Simulation summary

[LAK on r²SCAN geometries] low-density a-InGaZnO4 (ρ = 4.75 g/cm³), Ga atom (bonded to 4 O at 1.82 to 1.87 Å), defect-free, quenched sample 2 (remark: such values missed their lab check; a learned potential made the glass): ⁷¹Ga quadrupolar coupling constant C_Q = 23.4 MHz